Computed values

formula, space group, case, functional, remark, result
tetragonal ZrO2 in P42/nmc with Y at 6.25% and Sc at 6.25% of the cation sites and O vacancies at 3.12% of the O sites for charge neutrality, -, "zero stress, one Zr28Y2Sc2O62 special quasirandom structure (SQS)", LDA, not checked against measurements, orientationally averaged ε_∞ 5.45
the gas-phase ion-pair formation e⁻ + BCl2(acac) → BCl2⁺ + acac⁻ + e⁻, -, acac: acetylacetonato, ωB97M-V//ωB97X-D3(BJ), not checked against measurements, reaction threshold energy from thermochemistry at 0 K 10.32 eV
"In-Ga-Zn oxide (amorphous, 1:1:4 metal atomic ratio)", -, "In atom (neighbours O at 2.11, 2.12, 2.13, 2.25 and 2.25 Å; nearest metal Ga at 3.25 Å; 4.98 Å from the defect) at an O vacancy (charge +1; the missing O was bonded to 4 Zn; nearest metals Zn at 1.9 Å, Zn at 1.9 Å, Zn at 2.7 Å, Zn at 2.7 Å and Zn at 3.4 Å)", LAK on r²SCAN geometries, not checked against measurements; a learned potential made the glass; it may ionize in a larger cell; the isotropic part lacks core polarization; this form is never the stable one in HSE06, ¹¹⁵In isotropic hyperfine coupling constant 71.0 MHz; ¹¹⁵In A-tensor principal value (smallest by absolute value) 70.0 MHz; second-strongest principal hyperfine coupling to the indium-115 nucleus 70.0 MHz; ¹¹⁵In A-tensor principal value (largest by absolute value) 75.0 MHz
ZrN, Fm-3m, "Co migration by the vacancy mechanism, on Zr's site, paired with a vacancy of Zr", RPBE on r²SCAN geometries, the same calculation in r2SCAN missed its lab check, E_a for diffusion at constant c_v 2.41 eV